First-principles data

According to ωB97M-V/SMD//B3LYP-D4, the first intermediate in the aqueous cleavage of the Ge-N bond of GeF3-NHGe(OH)3 (a cluster model of the oxidised surface of a nitride of Ge) by H3PO4 (3 further explicit waters, etchant at 1 mol/L, associative path; at this point: adduct) has a WBI(Ge–N_leaving) of 0.85, a central Ge atomic charge (IAO) of 1.83 e, an intrinsic atomic orbital (IAO) charge of the departing nitrogen of -1.09 e and a Wiberg bond index (WBI) for the new Ge-O bond of 0.45.